Calculated properties

At the rev-vdW-DF2 level, WMoTe4 (C2/m) shows a formation energy of -0.2 eV per atom. According to DFT-PBEsol, InGa₂N₃ (Cmc2₁) has a formation energy of -0.4 eV per atom. According to DFT (LDA), In₃AlGa₂P₅As (P1) (remark: doubtful: it includes the strain energy of another functional's geometry) has a formation energy of -0.3 eV per atom. According to DFT (LDA), a sheet of 1T-SnSe2 (P-3m1) (1 layer) has a formation energy of -0.3 eV per atom. According to DFT-PBE, RbAgC₂N₂ (R3̄) has a formation energy of -0.1 eV per atom. At the r²SCAN+D3(BJ) level, In2Ga2P2SbAs (Pm) (remark: doubtful: it includes the strain energy of another functional's geometry) shows a formation energy of -0.3 eV per atom. At the DFT-PBE level, α-quartz SiO₂ (remark: doubtful: it includes the strain energy of another functional's geometry) shows a formation energy of -2.7 eV per atom. In experiments on it, the formation enthalpy is -910.6 kJ/mol, or -3.1461 eV/atom (low-quartz, 298 K). According to MACE-MPA-0 (machine-learned potential), CaZnC₂O₆ (R3̄) has a formation energy of -2.0 eV per atom. According to PET-OMat-S+D3(BJ) (machine-learned potential), BiSb₃SeTe₅ (Cm) has a formation energy of -0.2 eV per atom. According to PET-OMat-S (machine-learned potential), SnSi2 (I41/amd) has a formation energy of 0.1 eV per atom. At the WC level, La₂YLuO₆ (P3m1) (remark: doubtful: it includes the strain energy of another functional's geometry) shows a formation energy of -3.6 eV per atom. According to SevenNet-0 (machine-learned potential), Cd₂ZnTe₃ (Imm2) has a formation energy of -0.5 eV per atom.